Simulation summary

Within DFT (r2SCAN), SrMg5Si2 (Immm) is found to have a plasma frequency of 2.41 eV, a rms Fermi velocity of 4.20 ×10⁵ m/s, a resistivity times mean free path of 38.9 ×10⁻¹⁶ Ω m², a lowest plasma frequency of 2.07 eV, a highest plasma frequency of 2.64 eV and a resistivity times mean free path along best axis of 33.5 ×10⁻¹⁶ Ω m².
Within DFT (r2SCAN), the Zr-Fe-Ga compound ZrFe6Ga6 (No. 71) is found to have a resistivity times mean free path along worst axis of 24.8 ×10⁻¹⁶ Ω m² and a spin polarisation of current of 54 %.